Computed values

A N dopant on a C site in 4H-silicon carbide (4H structure, h site of the C sublattice, defect charge +1, 1 × 10^20 defects per cm³, scattering by free carriers omitted) was studied in r2SCAN + T-matrix and Boltzmann transport (remark: this method missed its lab check on dopants that give free carriers), where its avg. phonon-defect scattering rate (ΔM only, f = 2 THz) equals 0.00035 ns⁻¹, its avg. phonon-defect scattering rate (ΔM only, f = 3 THz) equals 0.0018 ns⁻¹, its avg. phonon-defect scattering rate (ΔM only, f = 4 THz) equals 0.0058 ns⁻¹, its avg. phonon-defect scattering rate (ΔM only, f = 6 THz) equals 0.031 ns⁻¹, its avg. phonon-defect scattering rate (ΔM only, f = 8 THz) equals 0.16 ns⁻¹ and its avg. phonon-defect scattering rate (ΔM only, f = 12 THz) equals 0.20 ns⁻¹.
Si on N's site in BN (F-43m) (charge +2, 3 unpaired electrons, no free-carrier scattering, 1e20 defects/cm³) was studied in r2SCAN + T-matrix and Boltzmann transport (remark: this method missed its lab check on dopants that give free carriers; leaves out scattering by the defect's spin or reorientation), where its avg. phonon-defect scattering rate (ΔM only, f = 3 THz) equals 0.029 ns⁻¹, its avg. phonon-defect scattering rate (ΔM only, f = 4 THz) equals 0.098 ns⁻¹, its avg. phonon-defect scattering rate (ΔM only, f = 6 THz) equals 0.59 ns⁻¹, its avg. phonon-defect scattering rate (ΔM only, f = 8 THz) equals 2.4 ns⁻¹, its avg. phonon-defect scattering rate (ΔM only, f = 12 THz) equals 28 ns⁻¹ and its avg. phonon-defect scattering rate (ΔM only, f = 16 THz) equals 63 ns⁻¹.
A C dopant on an O site in β-gallium oxide (No. 12) (1×10²⁰ cm⁻³ neutral defects, C relaxed away from the ideal threefold O position shared by two Ga-centered tetrahedra) was studied in PBEsol (partly with r2SCAN force constants) + T-matrix and Boltzmann transport (remark: the same calculation in r2SCAN missed its lab check), where its avg. phonon-defect scattering rate (ΔM only, f = 1.5 THz) equals 0.0013 ns⁻¹, its avg. phonon-defect scattering rate (ΔM only, f = 2 THz) equals 0.0049 ns⁻¹, its avg. phonon-defect scattering rate (ΔM only, f = 3 THz) equals 0.029 ns⁻¹, its avg. phonon-defect scattering rate (ΔM only, f = 4 THz) equals 0.082 ns⁻¹ and its avg. phonon-defect scattering rate (ΔM only, f = 6 THz) equals 4.7 ns⁻¹.
A B dopant on a Zn site in indium gallium zinc oxide (No. 160) (ordered approximant, net defect charge +1 e, 1×10²⁶ defects/m³, e-ph scattering omitted) was studied in PBEsol (partly with r2SCAN force constants) + T-matrix and Boltzmann transport (remark: the same calculation in r2SCAN missed its lab check on dopants that give free carriers; the real, disordered material conducts heat much less well), where its avg. phonon-defect scattering rate (ΔM only, f = 0.5 THz) equals 0.0038 ns⁻¹, its avg. phonon-defect scattering rate (ΔM only, f = 1 THz) equals 0.061 ns⁻¹, its avg. phonon-defect scattering rate (ΔM only, f = 1.5 THz) equals 0.30 ns⁻¹, its avg. phonon-defect scattering rate (ΔM only, f = 2 THz) equals 1.1 ns⁻¹, its avg. phonon-defect scattering rate (ΔM only, f = 3 THz) equals 12 ns⁻¹ and its avg. phonon-defect scattering rate (ΔM only, f = 4 THz) equals 25 ns⁻¹.
A Ga dopant on an In site in indium arsenide (1 × 10²⁰ neutral defects per cubic centimeter) was studied in HSE06 (partly with r2SCAN force constants) + T-matrix and Boltzmann transport (remark: the same calculation in r2SCAN missed its lab check), where its avg. phonon-defect scattering rate (ΔM only, f = 0.5 THz) equals 0.0086 ns⁻¹, its avg. phonon-defect scattering rate (ΔM only, f = 1 THz) equals 0.20 ns⁻¹, its avg. phonon-defect scattering rate (ΔM only, f = 1.5 THz) equals 2.6 ns⁻¹ and its avg. phonon-defect scattering rate (ΔM only, f = 2 THz) equals 13 ns⁻¹.
Within HSE06 (partly with r2SCAN force constants) + T-matrix and Boltzmann transport, C on Al's site in zinc-blende AlAs (F-43m) (charge -1, no free-carrier scattering, 1e20 defects/cm³) (remark: the same calculation in r2SCAN missed its lab check on dopants that give free carriers; from a small supercell, whose images affect the defect strongly; the force constants are rough) is found to have an avg. phonon-defect scattering rate (ΔM only, f = 0.5 THz) of 0.00062 ns⁻¹, an avg. phonon-defect scattering rate (ΔM only, f = 1 THz) of 0.011 ns⁻¹, an avg. phonon-defect scattering rate (ΔM only, f = 1.5 THz) of 0.064 ns⁻¹, an avg. phonon-defect scattering rate (ΔM only, f = 2 THz) of 0.27 ns⁻¹, an avg. phonon-defect scattering rate (ΔM only, f = 3 THz) of 2.8 ns⁻¹ and an avg. phonon-defect scattering rate (ΔM only, f = 4 THz) of 3.9 ns⁻¹.
A Sc dopant on an In site in bixbyite indium oxide (No. 206) (1 × 10²⁰ cm⁻³ neutral defects on C2 indium sites) was studied in HSE06 (partly with r2SCAN force constants) + T-matrix and Boltzmann transport (remark: the same calculation in r2SCAN missed its lab check), where its avg. phonon-defect scattering rate (ΔM only, f = 0.5 THz) equals 0.0053 ns⁻¹, its avg. phonon-defect scattering rate (ΔM only, f = 1 THz) equals 0.081 ns⁻¹, its avg. phonon-defect scattering rate (ΔM only, f = 1.5 THz) equals 0.40 ns⁻¹, its avg. phonon-defect scattering rate (ΔM only, f = 2 THz) equals 1.2 ns⁻¹, its avg. phonon-defect scattering rate (ΔM only, f = 3 THz) equals 6.6 ns⁻¹ and its avg. phonon-defect scattering rate (ΔM only, f = 4 THz) equals 26 ns⁻¹.
A H dopant on a P site in indium phosphide (1×10²⁰ cm⁻³ defects in the +2 charge state, H displaced from the lattice site on relaxation, without phonon–carrier scattering) was studied in r2SCAN + T-matrix and Boltzmann transport (remark: this method missed its lab check on dopants that give free carriers), where its avg. phonon-defect scattering rate (ΔM only, f = 0.5 THz) equals 0.0034 ns⁻¹, its avg. phonon-defect scattering rate (ΔM only, f = 1 THz) equals 0.064 ns⁻¹, its avg. phonon-defect scattering rate (ΔM only, f = 1.5 THz) equals 0.49 ns⁻¹, its avg. phonon-defect scattering rate (ΔM only, f = 2 THz) equals 2.6 ns⁻¹ and its avg. phonon-defect scattering rate (ΔM only, f = 3 THz) equals 2.6 ns⁻¹.
An Ag dopant on an Al site in α-alumina (1×10²⁰ cm⁻³ defects in the -2 charge state, Ag displaced from the lattice site on relaxation, without phonon–carrier scattering) was studied in PBEsol (partly with r2SCAN force constants) + T-matrix and Boltzmann transport (remark: the same calculation in r2SCAN missed its lab check on dopants that give free carriers), where its avg. phonon-defect scattering rate (ΔM only, f = 2 THz) equals 0.97 ns⁻¹, its avg. phonon-defect scattering rate (ΔM only, f = 3 THz) equals 8.4 ns⁻¹, its avg. phonon-defect scattering rate (ΔM only, f = 4 THz) equals 71 ns⁻¹, its avg. phonon-defect scattering rate (ΔM only, f = 6 THz) equals 140 ns⁻¹, its avg. phonon-defect scattering rate (ΔM only, f = 8 THz) equals 73 ns⁻¹ and its avg. phonon-defect scattering rate (ΔM only, f = 12 THz) equals 38 ns⁻¹.
Within PBEsol (partly with r2SCAN force constants) + T-matrix and Boltzmann transport, Sn on C's site in C (Fd-3m) (neutral, 1e20 defects/cm³) (remark: the same calculation in r2SCAN missed its lab check; from a small supercell, whose images affect the defect strongly) is found to have an avg. phonon-defect scattering rate (ΔM only, f = 4 THz) of 6.7 ns⁻¹, an avg. phonon-defect scattering rate (ΔM only, f = 6 THz) of 130 ns⁻¹, an avg. phonon-defect scattering rate (ΔM only, f = 8 THz) of 820 ns⁻¹, an avg. phonon-defect scattering rate (ΔM only, f = 12 THz) of 98 ns⁻¹, an avg. phonon-defect scattering rate (ΔM only, f = 16 THz) of 59 ns⁻¹ and an avg. phonon-defect scattering rate (ΔM only, f = 24 THz) of 80 ns⁻¹.
Si on Ga's site in wurtzite GaN (P63mc) (charge +1, no free-carrier scattering, 1e20 defects/cm³) was studied in HSE06 (partly with r2SCAN force constants) + T-matrix and Boltzmann transport (remark: the same calculation in r2SCAN missed its lab check on dopants that give free carriers), where its avg. phonon-defect scattering rate (ΔM only, f = 1 THz) equals 0.015 ns⁻¹, its avg. phonon-defect scattering rate (ΔM only, f = 1.5 THz) equals 0.075 ns⁻¹, its avg. phonon-defect scattering rate (ΔM only, f = 2 THz) equals 0.23 ns⁻¹, its avg. phonon-defect scattering rate (ΔM only, f = 3 THz) equals 1.2 ns⁻¹, its avg. phonon-defect scattering rate (ΔM only, f = 4 THz) equals 4.1 ns⁻¹ and its avg. phonon-defect scattering rate (ΔM only, f = 6 THz) equals 32 ns⁻¹.
Within r2SCAN + T-matrix and Boltzmann transport, a Nb dopant on a Zn site in zinc oxide ([defect] = 1×10²⁰ cm⁻³, q = +3, ignoring scattering from mobile carriers) (remark: this method missed its lab check on dopants that give free carriers; the change in the bonds probably reaches beyond the atoms calculated) is found to have an avg. phonon-defect scattering rate (ΔM only, f = 1.5 THz) of 0.21 ns⁻¹, an avg. phonon-defect scattering rate (ΔM only, f = 2 THz) of 0.93 ns⁻¹, an avg. phonon-defect scattering rate (ΔM only, f = 3 THz) of 9.5 ns⁻¹ and an avg. phonon-defect scattering rate (ΔM only, f = 4 THz) of 8.0 ns⁻¹.
Substitutional Sn in silicon (1 × 10²⁰ neutral defects per cubic centimeter) was studied in r2SCAN + T-matrix and Boltzmann transport (remark: this method missed its lab check), where its avg. phonon-defect scattering rate (ΔM only, f = 1 THz) equals 0.33 ns⁻¹, its avg. phonon-defect scattering rate (ΔM only, f = 1.5 THz) equals 2.2 ns⁻¹, its avg. phonon-defect scattering rate (ΔM only, f = 2 THz) equals 12 ns⁻¹, its avg. phonon-defect scattering rate (ΔM only, f = 3 THz) equals 310 ns⁻¹, its avg. phonon-defect scattering rate (ΔM only, f = 4 THz) equals 90 ns⁻¹ and its avg. phonon-defect scattering rate (ΔM only, f = 6 THz) equals 61 ns⁻¹.
Within HSE06 (partly with r2SCAN force constants) + T-matrix and Boltzmann transport, Zn on Al's site in wurtzite AlN (P63mc) (charge -1, no free-carrier scattering, 1e20 defects/cm³) (remark: the same calculation in r2SCAN missed its lab check on dopants that give free carriers) is found to have an avg. phonon-defect scattering rate (ΔM only, f = 2 THz) of 0.27 ns⁻¹, an avg. phonon-defect scattering rate (ΔM only, f = 3 THz) of 1.7 ns⁻¹, an avg. phonon-defect scattering rate (ΔM only, f = 4 THz) of 8.1 ns⁻¹, an avg. phonon-defect scattering rate (ΔM only, f = 6 THz) of 120 ns⁻¹, an avg. phonon-defect scattering rate (ΔM only, f = 8 THz) of 58 ns⁻¹ and an avg. phonon-defect scattering rate (ΔM only, f = 12 THz) of 50 ns⁻¹.
Ta on Hf's site in monoclinic HfO2 (P21/c) (charge +1, no free-carrier scattering, 1e20 defects/cm³) was studied in r2SCAN + T-matrix and Boltzmann transport (remark: this method missed its lab check on dopants that give free carriers; the change in the bonds probably reaches beyond the atoms calculated; the host's anharmonic force constants fit less well than usual), where its avg. phonon-defect scattering rate (ΔM only, f = 1.5 THz) equals 0.00026 ns⁻¹, its avg. phonon-defect scattering rate (ΔM only, f = 2 THz) equals 0.0010 ns⁻¹, its avg. phonon-defect scattering rate (ΔM only, f = 3 THz) equals 0.0092 ns⁻¹, its avg. phonon-defect scattering rate (ΔM only, f = 4 THz) equals 0.028 ns⁻¹, its avg. phonon-defect scattering rate (ΔM only, f = 6 THz) equals 0.034 ns⁻¹ and its avg. phonon-defect scattering rate (ΔM only, f = 8 THz) equals 0.011 ns⁻¹.
A Cl dopant on an As site in cubic boron arsenide (No. 216) (neutral charge state, spin moment 2 μ<sub>B</sub>, defect density 1×10²⁰ cm⁻³) was studied in HSE06 (partly with r2SCAN force constants) + T-matrix and Boltzmann transport (remark: the same calculation in r2SCAN missed its lab check; leaves out scattering by the defect's spin or reorientation; from a small supercell, whose images affect the defect strongly), where its avg. phonon-defect scattering rate (ΔM only, f = 1.5 THz) equals 0.057 ns⁻¹, its avg. phonon-defect scattering rate (ΔM only, f = 2 THz) equals 0.18 ns⁻¹, its avg. phonon-defect scattering rate (ΔM only, f = 3 THz) equals 0.96 ns⁻¹, its avg. phonon-defect scattering rate (ΔM only, f = 4 THz) equals 3.7 ns⁻¹, its avg. phonon-defect scattering rate (ΔM only, f = 6 THz) equals 27 ns⁻¹ and its avg. phonon-defect scattering rate (ΔM only, f = 8 THz) equals 47 ns⁻¹.
Within HSE06 (partly with r2SCAN force constants) + T-matrix and Boltzmann transport, an Y dopant on a Ge site in rutile germanium dioxide (No. 136) ([defect] = 1×10²⁰ cm⁻³, q = -1, ignoring scattering from mobile carriers) (remark: the same calculation in r2SCAN missed its lab check on dopants that give free carriers) is found to have an avg. phonon-defect scattering rate (ΔM only, f = 1.5 THz) of 0.0082 ns⁻¹, an avg. phonon-defect scattering rate (ΔM only, f = 2 THz) of 0.028 ns⁻¹, an avg. phonon-defect scattering rate (ΔM only, f = 3 THz) of 0.19 ns⁻¹, an avg. phonon-defect scattering rate (ΔM only, f = 4 THz) of 1.2 ns⁻¹, an avg. phonon-defect scattering rate (ΔM only, f = 6 THz) of 6.6 ns⁻¹ and an avg. phonon-defect scattering rate (ΔM only, f = 8 THz) of 4.0 ns⁻¹.
Within r2SCAN + T-matrix and Boltzmann transport, a Na dopant on a Ga site in gallium arsenide ([defect] = 1×10²⁰ cm⁻³, q = -2, ignoring scattering from mobile carriers) (remark: this method missed its lab check on dopants that give free carriers) is found to have an avg. phonon-defect scattering rate (ΔM only, f = 0.5 THz) of 0.0048 ns⁻¹, an avg. phonon-defect scattering rate (ΔM only, f = 1 THz) of 0.086 ns⁻¹, an avg. phonon-defect scattering rate (ΔM only, f = 1.5 THz) of 0.56 ns⁻¹, an avg. phonon-defect scattering rate (ΔM only, f = 2 THz) of 3.4 ns⁻¹, an avg. phonon-defect scattering rate (ΔM only, f = 3 THz) of 25 ns⁻¹ and an avg. phonon-defect scattering rate (ΔM only, f = 4 THz) of 5.6 ns⁻¹.
An As dopant on a N site in beta-silicon nitride (site N 6h, q=+2, As off-site (interstitial + vacancy type), no ph-e scattering, N<sub>def</sub> = 1e20 cm^-3) was studied in HSE06 (partly with r2SCAN force constants) + T-matrix and Boltzmann transport (remark: the same calculation in r2SCAN missed its lab check on dopants that give free carriers; this method makes the pure crystal's conductivity far too high), where its avg. phonon-defect scattering rate (ΔM only, f = 2 THz) equals 0.80 ns⁻¹, its avg. phonon-defect scattering rate (ΔM only, f = 3 THz) equals 11 ns⁻¹, its avg. phonon-defect scattering rate (ΔM only, f = 4 THz) equals 77 ns⁻¹, its avg. phonon-defect scattering rate (ΔM only, f = 6 THz) equals 110 ns⁻¹, its avg. phonon-defect scattering rate (ΔM only, f = 8 THz) equals 73 ns⁻¹ and its avg. phonon-defect scattering rate (ΔM only, f = 12 THz) equals 58 ns⁻¹.